| compound | symmetry | theory | result | experimental value |
|---|---|---|---|---|
| SmInO$_{3}$ | P6$_{3}$cm | r²SCAN | ion-clamped dielectric constant 4.15; lowest optical phonon frequency at Γ 66 1/cm; highest Γ-point phonon frequency including LO–TO splitting 642 1/cm; mean polar phonon frequency 272 1/cm | - |
| K2Ge3O7 | P-421m | HSE | calculated energy band gap 4.65 eV | - |
| defect chalcopyrite zinc gallium telluride | - | r²SCAN | density ρ 5.52 g/cm³; E$_{coh}$ per atom 2.79 eV atom⁻¹ | density = 5.67 g/cm³ (defect chalcopyrite, structure type marked uncertain) |
| HfOS | R-3m | HSE | calculated energy band gap 3.44 eV | - |
| In$_{2}$GeF$_{6}$ | P$\bar{3}$m1 | r²SCAN | cell volume per atom 15.9 Å^3/atom | - |
| MoPSe$_{2}$ | P$\bar{3}$m1 | r²SCAN+D4 | density ρ 5.67 g/cm³; energy above the lowest-energy combination of other phases 19 meV atom⁻¹ | - |
| Zr$_{4}$ReGa$_{3}$ | I4/mcm | GGA-PBE | cell volume per atom 18.6 Å^3/atom | - |
| Pd2TlIn | Fm-3m | r²SCAN | density ρ 12.07 g/cm³; energy above the lowest-energy combination of other phases 98 meV atom⁻¹; E$_{coh}$ per atom 3.50 eV atom⁻¹; DOS at the Fermi level 0.29 per eV per atom | - |